DFT results

CCSD(T)//ωB97X-D3(BJ) predicts that the gas-phase dissociation CHFBr2 → CHFBr + Br (remark: not checked against measurements) has a bond dissociation energy at 0 K of 2.74 eV.
transition-state theory on rev-vdW-DF2//r2SCAN+rVV10 predicts that the reaction MoCl5 → MoCl4* + Cl* at a full inhibitor layer of methanethiol (bound by MeSH → CH3S* + ½ H2; 7.8 per nm²), less one molecule per cell, on bare Mo(110) (1.54 nm² cell, gas at 10 Pa) (remark: not checked against measurements; each molecule is taken to wait as the bound ion; from a constrained structure, not a true saddle; the adsorbed precursor is ionized, so this holds only at about one per cell; the inhibitors move aside, over an unknown barrier; with estimated vibrations) has a kB T² d ln k/dT for the reaction from the adsorbed state at 400 °C of 1.00 eV, a log10 of the surface reaction rate constant relative to the adsorbed state, k in s⁻¹, T = 400 °C of 4.5 and a log10 of the forward turnover frequency in s⁻¹ at 400 °C, neglecting the reverse reaction of 3.9.
r2SCAN+rVV10 predicts that the reaction Hf* + 4 F* + 2 HBr(g) → Hf vacancy + HfF2Br2(g) + 2 HF(g) at a top Hf atom (originally bonded to 5 F and 1 O) on a-HfO2 surface, F surface density 6.7 nm⁻² (1.19 nm² cell) (remark: this method missed its lab check on which materials etch; one patch of a glass that a learned potential made; the surface is metastable, as it has a lower form) has a net reaction energy per atom removed of 4.68 eV.
PBEsol ΔSCF on r2SCAN geometries predicts that C on Si's site next to interstitial H in 4H-SiC in P63mc (4H polytype, charge -1, on the Si site with 4 C at 1.88 to 1.89 Å, atom: C with 1 H at 1.11 Å and 3 C at 1.62 to 1.63 Å, part of the defect) (remark: such values missed their lab check; it made C-H's shift too negative) has a C 1s core-level shift with respect to the site-averaged pristine bulk value of 1.08 eV.
r2SCAN + Boltzmann transport with a constant mean free path gives Zr3Cu4Si2 in P-62m (r2SCAN structure) (remark: this method missed its lab check; a component's sign depends on the scattering that is assumed) an ordinary RH at 295 K (H ∥ a, low-field limit, negative if electron-like) of -9.25 ×10⁻¹⁰ m³/C, a normal Hall coefficient at 295 K in a weak magnetic field parallel to c (negative for n-type conduction) of -2.77 ×10⁻¹⁰ m³/C and a 295 K ordinary Hall coeff. (low field, avg. over directions, − for electrons, + for holes) of -7.09 ×10⁻¹⁰ m³/C.
PBE0-D3(BJ)/SMD//B3LYP-D4 predicts that the attack of aqueous F⁻ on the oxide of SiGe (modeled by the Ge(OH)2F-OSiH3 cluster) with rupture of the Ge–O bond (3 further explicit waters, etchant at 1 mol/L, associative path) (remark: this method missed its lab check) has a free energy of adduct intermediate IM3 with respect to the isolated reactants at 25 °C of 26.3 kJ mol⁻¹, a ΔG(TS4) vs. separated reactants (Ge–O cleavage, 25 °C) of 29.8 kJ mol⁻¹ and a product-complex free energy at 25 °C, referenced to the free reactants of -9.5 kJ mol⁻¹.
r2SCAN+rVV10 predicts that Y_Hf in free-standing monolayer 1T-HfS2 (remark: a shallow level, mostly set by the cell's size; depends on the cell's size; such values missed their lab check) has a (0/-) thermodynamic transition level above the valence band edge of 0.22 eV, a (0/-) thermodynamic transition level below the conduction band edge of 1.40 eV and a vacuum-referenced (0/-1) charge transition level of -6.49 eV.
PBEsol + Boltzmann transport with a constant mean free path gives LiSnS2 in R-3m (r2SCAN structure) (remark: the same calculation in r2SCAN missed its lab check; the lattice has imaginary phonons at 295 K in one or more functionals; the mean Hall coefficient's sign depends on the scattering that is assumed) an ordinary RH at 295 K (H ∥ a, low-field limit, negative if electron-like) of 1.39 ×10⁻¹⁰ m³/C, a normal Hall coefficient at 295 K in a weak magnetic field parallel to c (negative for n-type conduction) of -3.33 ×10⁻¹⁰ m³/C and a 295 K ordinary Hall coeff. (low field, avg. over directions, − for electrons, + for holes) of -0.185 ×10⁻¹⁰ m³/C.
TASK gives V_O + H near the interface of a-HfO2 on a-InGaZnO4 (2.4 Å into the amorphous InGaZnO4 from interface 1) (remark: one site in one model; shallow levels aren't counted; the passivant doesn't stay bonded at the defect; includes a wider rearrangement of the stack; its depth differs with its charge) a stable charge state at the VBM of amorphous InGaZnO4 of 3 e and a stable charge q with the Fermi energy at the amorphous InGaZnO4 conduction-band edge of 1 e.
r2SCAN on r2SCAN+rVV10 geometries predicts that Si-for-Zr substitution at the (010)-plane 180° ferroelectric domain wall in o-phase (Pca2_1) ZrO2 (with the tetragonal pattern reversed and the polar layers in register, which is locally Pbca, charge 0, defect at (0, 0, 0) of the non-polar parent's cell, one defect per 54 Å² of wall, wall moving with oxygen crossing the cation plane) (remark: not checked against measurements) has an Ea for the wall step through the defect, easier direction of 0.464 eV, a harder-direction activation barrier for a domain-wall step across the defect of 0.741 eV, a maximum cumulative energy rise as the domain wall passes the defect, easier direction of 1.034 eV, an overall energy barrier for the domain wall to pass the defect, harder direction of 1.046 eV and a ΔE‡ for motion of the undefected domain wall, same area of wall of 0.688 eV.
r2SCAN meta-GGA gives an O atom (bonded to 2 In, 1 Ga and 1 Zn at 1.87 to 2.46 Å) in amorphous phase of In-Ga-Zn-O with 10:1:1 cation stoichiometry (defect-free, quenched sample 1) (remark: such values missed their lab check; a learned potential made the glass) a ¹⁷O C_Q of 3.48 MHz and a quadrupolar asymmetry of 0.49.
optB88-vdW//r2SCAN+rVV10 gives tetrakis(dimethylamido)hafnium adsorbed on a full inhibitor layer of aniline (bound by aniline → C6H6N* + ½ H2; 1.9 per nm²), less one molecule per cell, on bare Ru(0001) surface (1.57 nm² cell) (remark: not checked against measurements) a non-dissociative adsorption energy (negative if bound) of -2.35 eV.
scalar-relativistic r2SCAN predicts that the isolated neutral Ar–Y diatomic system (lowest electronic state found, spin-unrestricted) (remark: spin-contaminated, so the true ground state's may differ) has a difference between the numbers of majority- and minority-spin electrons at 3.5 Å of 1.
ωB97M-V//r2SCAN+rVV10 gives the reaction Al(OCH3)* + F* + CH3OH(g) → Al(OCH3)2* + HF(g) at a top Al atom (originally bonded to 3 O and 3 F) on surface-fluorinated α-Al2O3(0001), 15.3 F nm⁻² (1.37 nm² cell) (remark: not checked against measurements; a state may be metastable) a reaction energy of the ligand uptake step of 0.21 eV.
ωB97M-V//ωB97X-D3(BJ) predicts that the gas-phase dissociative ionization e⁻ + MeNH2 → CH2NH2⁺ + H + 2 e⁻ (parent molecule: methylamine) has a thermodynamic threshold energy at 0 K of 10.13 eV.
ωB97X-D3(BJ) predicts that gaseous TaCl4(OH)⁻ (doublet, anion of: tetrachloro(hydroxo)tantalum) has a maximum Cl-Ta-O angle of 123 °.
ωB97M-V/SMD//B3LYP-D4 gives the third intermediate in the aqueous cleavage of the Zr-O bond of ZrF3-OZr(OH)3 (a cluster model of ZrO2) by H3PO4 (3 further explicit waters, etchant at 1 mol/L, a path on which the metal first binds the new group; at this point: with the bond whole and a new group other than water on the metal) a Zr(central)–O(leaving) Wiberg index of 0.48, an IAO charge on the central Zr atom of 1.87 e and an intrinsic atomic orbital (IAO) charge of the departing oxygen of -0.82 e.
transition-state theory on HSE06-D3(BJ)//r2SCAN+rVV10 predicts that H2 adsorbed on amorphous Si3N4 with 4.3 NH2 and 4.3 NH per nm², carrying the product of N-H* + Ru(EtCp)2 → N-Ru(EtCp)* + EtCpH (1.16 nm² cell, gas at 10 Pa) (remark: not checked against measurements; one patch of a glass that a learned potential made; the precursor's own reaction is doubtful; the slab has a lower form) has a log10 θeq of the intact molecule at 250 °C, neglecting reactions of -7.2.
PBE0-D3(BJ)//ωB97X-D3(BJ) gives the gas-phase reaction SiCl3(CH2CH2CH3) + Si(O)(OSiH3)3 → SiCl3(CHCH2CH3) + Si(OH)(OSiH3)3 (second reactant: a molecular model of a non-bridging oxygen, which is an Si-O radical; surface modeled: silica) (remark: not checked against measurements) an enthalpy barrier at 298 K with respect to the free reactants on the doublet potential energy surface of -36.0 kJ mol⁻¹.
ωB97M-V//ωB97X-D3(BJ) gives the gas-phase dissociation HfCp(OH)2⁻ → Hf(OH)2⁻ + Cp (remark: not checked against measurements) an energy of dissociation at 0 K of 4.10 eV.
r2SCAN + Boltzmann transport with a constant mean free path predicts that BaPtSb in P-6m2 (r2SCAN structure) (remark: this method missed its lab check; without dispersion, so weakly bound layers or chains may lie too far apart; so anisotropic that a polycrystal's value can lie far from the mean) has a nH(295 K) from the magnitude of the mean Hall coefficient of 0.923 ×10²² cm⁻³ and a μ_Hall/ℓ (T = 295 K, MFP ℓ in nm) of 3.71 cm²/(V s).
HSE06 on r2SCAN+rVV10 geometries gives the (10-10)-plane 180° domain wall of wz-Al0.667Sc0.167Ga0.167N (the zigzag inversion boundary IDB*, one random arrangement of 216 sites) (remark: not checked against measurements) a domain wall formation energy (DWE) of 203 mJ/m² and a mean DW migration barrier, planar wall, per step of 449 mJ/m².
optB88-vdW//rev-vdW-DF2 gives N2 adsorbed on Al/Rh-terminated RhAl(110) (remark: the same calculation in rev-vdW-DF2 missed its lab check) an adsorption energy E_ads (negative = bound) of -0.53 eV and an E_form using NH3 gas and H2 gas as references of 1.02 eV.
ωB97M-V without VV10//ωB97X-D3(BJ) predicts that gaseous Ti(NEtMe)3 (name: tris(ethylmethylamido)titanium) (remark: not checked against measurements) has a static isotropic electronic polarizability α_iso of 27.4 Å³.
ωB97M-V//ωB97X-D3(BJ) predicts that the gas-phase ion-pair formation e⁻ + GaH3(py) → GaH3⁻ + pyridine⁺ + e⁻ (py: pyridine) (remark: not checked against measurements) has a thermodynamic threshold energy at 0 K of 9.79 eV.
r2SCAN meta-GGA predicts that a Ga atom (bonded to 4 O; 3.48 Å from the defect) at interstitial H (charge -1; as H on metal; nearest metals Ga at 1.6 Å, In at 2.7 Å, Zn at 2.8 Å, In at 3.1 Å and Ga at 3.5 Å) in amorphous phase of In-Ga-Zn-O with 2:2:1 cation stoichiometry (remark: not checked against measurements; a learned potential made the glass; usually not the lowest form at this charge; includes a lasting rearrangement of the glass; without the cell's charged background, about 0.2 eV higher per unit of positive charge; with the core hole its sign may differ) has a Ga 1s XPS binding energy shift (initial-state approximation) referenced to the mean of all Ga sites in the defect-free film of -0.19 eV and an initial-state ΔBE(Ga 1s) vs. the same atom without the defect of -0.07 eV.
r2SCAN+rVV10 gives the reaction AlMe2(OiPr) → AlMe(OiPr)* + Me* (AlMe2(OiPr) = isopropoxodimethylaluminium) on clean TiN (100) facet (1.16 nm² cell) a dTS(Al–C) of the bond cleaved in the reaction of 3.45 angstrom and a lower limit of the transition-state imaginary frequency of 187 cm⁻¹.
ωB97X-D3(BJ) predicts that gaseous GaH3(py) (name: trihydrido(pyridine)gallium) has a zero-point vibrational energy of 3.057 eV.
r2SCAN+rVV10 gives the reaction Si-O + H2O → Si-OH + H-O of one molecule with one Si-O bond in borosilicate glass with four B to 15 Si (modelled as Si30B8O72) (mean over 3 typical bonds) (remark: barely checked against measurements; the glass is a bond-switching model; probably about 0.2 eV too low, to judge by coupled cluster on molecules; at some sites a higher saddle may lie on the way) an ETS (vs. free gas + empty glass) of 1.25 eV and an E_act with respect to the molecule's most favorable state next to the bond of 1.64 eV.
r2SCAN meta-GGA gives an O atom (bonded to 4 In; 3.74 Å from the defect) at an O vacancy holding one H (charge +1; as H on metal; the missing O was bonded to 1 In and 2 Ga; nearest metals Ga at 1.7 Å, In at 2.2 Å, Ga at 2.4 Å, Ga at 2.7 Å and Ga at 3.5 Å) in amorphous indium-gallium oxide (3:1 In:Ga) (remark: such values missed their lab check; a learned potential made the glass) a ¹⁷O C_Q of 3.70 MHz and a quadrupolar asymmetry of 0.17.
HSE06 on r2SCAN geometries gives a Zn atom (bonded to 4 O at 1.94 to 1.99 Å) in low-density a-InGaZnO4 model with ρ = 5.53 g·cm⁻³ (defect-free, quenched sample 8) (remark: such values missed their lab check; a learned potential made the glass) a nuclear quadrupole coupling constant C_Q of ⁶⁷Zn of 11.0 MHz.
HSE06-D3(BJ)//r2SCAN+rVV10 predicts that the reaction Mn* + 2 Cl* + CH4(g) → Mn vacancy + MnCl(CH3)(g) + HCl(g) at a top Mn atom (originally bonded to 5 Cl) on MnCl2 (10-14) (1.58 nm² cell) (remark: r2SCAN+rVV10 missed its lab check on which materials etch) has a net reaction energy per atom removed of 5.05 eV.